Simulation summary

We ran r2SCAN+U and HSE06 on BiNiCrO₅ (P1̄) and found that its ε_s is 18. When SrRuF6 (P-1) is calculated with r2SCAN meta-GGA, the F a-axis RMS displacement at 298 K is 0.121 angstrom, the √⟨u_b²⟩ of F at 298 K is 0.120 angstrom and the rms displacement of F along c at 298 K is 0.125 angstrom.